First-principles data

Formula  Space group  Case  Theory  Average DOS within approximately ±0.2 eV of the Fermi level [states/eV per atom]  E_strained − E_unstrained [meV/atom]  Direction-averaged in-plane stress σip (positive for tension) [GPa]
Co2TaSi2  I4/mmm, No. 139  +2.4% biaxial strain in the (100) plane  r2SCAN  0.440  16.93  8.765